Crystal; Symmetry; Theory; Result
Au2 Cu2 Zn1; No. 12; r²SCAN; "n(Cu 3d) per atom summed over filled states 9.8; copper 3d band centre (filled states only, Fermi level at zero) -2.71 eV; n(Au 5d) per atom summed over filled states 9.8; gold 5d band centre (filled states only, Fermi level at zero) -5.05 eV; n(Zn 3d) per atom summed over filled states 10; zinc 3d band centre (filled states only, Fermi level at zero) -7.76 eV"
Ag6 In1 Sr12; No. 204; r²SCAN; "n(Ag 4d) per atom summed over filled states 9.9; silver 4d band centre (filled states only, Fermi level at zero) -5.07 eV; n(In 5s) per atom summed over filled states 1.7; indium 5s band centre (filled states only, Fermi level at zero) -4.79 eV; n(In 5p) per atom summed over filled states 3.7; indium 5p band centre (filled states only, Fermi level at zero) -0.79 eV"
Nb4 Ta5 W1; No. 123; r²SCAN; "n(Ta 5d) per atom summed over filled states 3.9; tantalum 5d band centre (filled states only, Fermi level at zero) -1.73 eV; n(Nb 4d) per atom summed over filled states 4.3; niobium 4d band centre (filled states only, Fermi level at zero) -1.70 eV; n(W 5d) per atom summed over filled states 5.0; tungsten 5d band centre (filled states only, Fermi level at zero) -2.02 eV"
Ge3 Sn1 Sr3; No. 63; r²SCAN; "n(Ge 4p) per atom summed over filled states 3.4; germanium 4p band centre (filled states only, Fermi level at zero) -2.21 eV"
B2 O8 Si2 Sr1; No. 62; r²SCAN; "n(Si 3p) per atom summed over filled states 0.9; mean energy of the filled silicon 3p states measured from the valence band edge -4.88 eV; n(B 2p) per atom summed over filled states 1.1; mean energy of the filled boron 2p states measured from the valence band edge -5.56 eV; n(O 2p) per atom summed over filled states 5.1; mean energy of the filled oxygen 2p states measured from the valence band edge -2.95 eV"
Br4 Pd4 Te3; No. 2; r2SCAN+rVV10; "n(Pd 4d) per atom summed over filled states 9.1; mean energy of the filled palladium 4d states measured from the valence band edge -2.49 eV; n(Te 5s) per atom summed over filled states 1.8; mean energy of the filled tellurium 5s states measured from the valence band edge -11.39 eV; n(Te 5p) per atom summed over filled states 3.8; mean energy of the filled tellurium 5p states measured from the valence band edge -3.13 eV"
I6 O18 Pa1 Rb2; No. 148; r²SCAN; "n(Rb 4p) per atom summed over filled states 6.0; mean energy of the filled rubidium 4p states measured from the valence band edge -11.60 eV; n(Pa 6d) per atom summed over filled states 1.3; mean energy of the filled protactinium 6d states measured from the valence band edge -6.69 eV; n(Pa 5f) per atom summed over filled states 1.8; mean energy of the filled protactinium 5f states measured from the valence band edge -2.15 eV"
Pd2 Sn1 Zr1; No. 225; r²SCAN; "n(Pd 4d) per atom summed over filled states 9.3; palladium 4d band centre (filled states only, Fermi level at zero) -3.60 eV; n(Zr 4d) per atom summed over filled states 2.9; zirconium 4d band centre (filled states only, Fermi level at zero) -2.82 eV; n(Sn 5s) per atom summed over filled states 1.3; tin 5s band centre (filled states only, Fermi level at zero) -8.36 eV"
Ca8 Pd2 Zn1; No. 8; r²SCAN; "n(Pd 4d) per atom summed over filled states 9.7; palladium 4d band centre (filled states only, Fermi level at zero) -3.02 eV; n(Zn 3d) per atom summed over filled states 10; zinc 3d band centre (filled states only, Fermi level at zero) -7.13 eV"
C₁₀H₈N₂O₄; No. 15; r2SCAN+rVV10; "n(C 2p) per atom summed over filled states 2.7; mean energy of the filled carbon 2p states measured from the valence band edge -4.72 eV; n(H 1s) per atom summed over filled states 0.7; mean energy of the filled hydrogen 1s states measured from the valence band edge -5.25 eV; n(O 2p) per atom summed over filled states 4.5; mean energy of the filled oxygen 2p states measured from the valence band edge -3.10 eV"
Cu1 Se2; No. 58; r²SCAN; "n(Cu 3d) per atom summed over filled states 9.6; copper 3d band centre (filled states only, Fermi level at zero) -2.78 eV; n(Se 4p) per atom summed over filled states 4.4; selenium 4p band centre (filled states only, Fermi level at zero) -3.88 eV"
Hf1 Pd6 Pt1; No. 123; r²SCAN; "n(Hf 5d) per atom summed over filled states 2.6; hafnium 5d band centre (filled states only, Fermi level at zero) -3.20 eV; n(Pd 4d) per atom summed over filled states 9.3; palladium 4d band centre (filled states only, Fermi level at zero) -2.78 eV; n(Pt 5d) per atom summed over filled states 9.0; platinum 5d band centre (filled states only, Fermi level at zero) -2.54 eV"
Ac2 O5 Pt1 Ra1; No. 127; r²SCAN; "n(Pt 5d) per atom summed over filled states 8.3; mean energy of the filled platinum 5d states measured from the valence band edge -2.47 eV; n(Ac 6d) per atom summed over filled states 1.1; mean energy of the filled actinium 6d states measured from the valence band edge -3.28 eV; n(Ac 5f) per atom summed over filled states 0.5; mean energy of the filled actinium 5f states measured from the valence band edge -2.69 eV"
Pt2PdSi; Cmcm; r²SCAN; "n(Pt 5d) per atom summed over filled states 9.0; platinum 5d band centre (filled states only, Fermi level at zero) -3.73 eV; n(Pd 4d) per atom summed over filled states 9.3; palladium 4d band centre (filled states only, Fermi level at zero) -2.81 eV; n(Si 3p) per atom summed over filled states 2.7; silicon 3p band centre (filled states only, Fermi level at zero) -5.39 eV"
In11 Ir6 La5; No. 65; r²SCAN; "n(La 5d) per atom summed over filled states 2.1; lanthanum 5d band centre (filled states only, Fermi level at zero) -2.55 eV; n(La 4f) per atom summed over filled states 0.2; lanthanum 4f band centre (filled states only, Fermi level at zero) -1.63 eV; n(Ir 5d) per atom summed over filled states 8.1; iridium 5d band centre (filled states only, Fermi level at zero) -2.46 eV"
As1 Ga3 V12; No. 47; r²SCAN; "n(V 3d) per atom summed over filled states 4.0; vanadium 3d band centre (filled states only, Fermi level at zero) -1.50 eV; n(Ga 4s) per atom summed over filled states 1.2; gallium 4s band centre (filled states only, Fermi level at zero) -7.32 eV; n(Ga 4p) per atom summed over filled states 2.8; gallium 4p band centre (filled states only, Fermi level at zero) -2.81 eV"